DFT results

compound & system & method & remark & E_vac − E_CBM [eV] \\
\hline
MgSnS2 & two-dimensional crystal, +4% uniaxial strain along a shortest lattice vector & DFT (PBE) & doubtful & 4.72 \\
HfS2 & sheet, +2.25% biaxial strain in its plane & DFT (PBEsol) & - & 5.10 \\
Bi3SbTe6 & two-dimensional crystal, +2% uniaxial strain along a shortest lattice vector, other dimensions held & rev-vdW-DF2 & doubtful & 4.75 \\
SnSb2Te4 & sheet, +1.5% biaxial strain in its plane & DFT (PBE) & - & 4.52 \\
MnI2 & two-dimensional crystal, on the lattice of MgI2 & DFT (r2SCAN) & - & 3.77 \\
CdF2 & sheet, +3.2% uniaxial strain along a shortest lattice vector, other dimensions held & DFT (PBE) & - & 4.89 \\
Sn4S5Se3 & two-dimensional crystal, +1.2% biaxial strain in its plane & HSE06@PBE & doubtful & 4.96 \\
ZrSeS & two-dimensional crystal & RPBE & - & 5.07 \\
ZnGeBr6 & two-dimensional crystal & DFT (LDA) & - & 5.63 \\
ZrS2 & two-dimensional crystal & hybrid DFT (HSE06) & - & 5.02 \\
InTe & two-dimensional crystal, on the lattice of InSe & HSE06@PBE & - & 3.38 \\
SnSSe & two-dimensional crystal & DFT (PBE) & - & 5.25 \\
SnHgSeTe & sheet, +2.25% biaxial strain in its plane & DFT (PBEsol) & doubtful & 4.67 \\
Mo2S3Se & sheet & HSE03 & doubtful & 4.19 \\
MoTe2 & two-dimensional crystal, +0.5% biaxial strain in its plane & DFT (PBE) & - & 3.85 \\
HfSnSe4 & two-dimensional crystal & HSEsol & doubtful: the step to a band edge, which was taken from another method's bands, may not hold here & 6.27 \\
ZrPtS2Se2 & two-dimensional crystal & DFT (PBE) & doubtful & 5.12 \\
GaS & two-dimensional crystal & MS2 & - & 3.77 \\
Zr2SnPtS8 & two-dimensional crystal & rSCAN & - & 5.58 \\
WMoTe4 & two-dimensional crystal & hybrid DFT (HSE06) & - & 3.45 \\
CuInP2Se6 & sheet & rVV10 & - & 4.54 \\
MgH2O2 & two-dimensional crystal & DFT (PBEsol) & - & 1.20 \\
InGaSe2 & two-dimensional crystal, +0.8% uniaxial strain along a shortest lattice vector & DFT (PBE) & doubtful & 4.46 \\
PbSe & two-dimensional crystal, -1.2% biaxial strain in its plane & DFT (PBE) & - & 3.17 \\